First-principles data

## 5-layer stack of MoS2 in AbA BcB CbC BaB AbA stacking, sites lettered from the bottom, anions in capitals
r2SCAN+rVV10 results
remark: not checked against measurements
mean electrostatic potential at layer 5's atoms minus layer 4's (from the bottom): -8.6 mV
electron transfer upward from layer 4 to layer 5: 0.05 ×10¹² cm⁻²